Computed values

With HSE06-D3(BJ)//r2SCAN+rVV10, we obtain for the reaction AlBr* + 2 F* → Al vacancy + AlF2Br(g) at a top Al atom (originally bonded to 5 F) on amorphous AlF3 (1.39 nm² cell) (remark: not checked against measurements; one site of one small amorphous model) a ΔE_des of the etch product of 3.83 eV.

Calculations on the aqueous cleavage of the Si-Si bond of SiH(OH)-SiH2 in the ring SiH(OH)(SiH2)3 (a cluster model of amorphous silicon) by HF (microsolvated by 3 extra waters, 1 mol/L etchant, associative route) with LC-ωPBE-D3(BJ)/SMD//B3LYP-D4 (remark: this method missed its lab check; in ωB97M-V/SMD it lies below a neighboring minimum, so is no barrier from that side) yield a relative Gibbs energy of the third transition state (hydrogen transfer, 25 °C, separated reactants = 0) of 23.6 kJ/mol.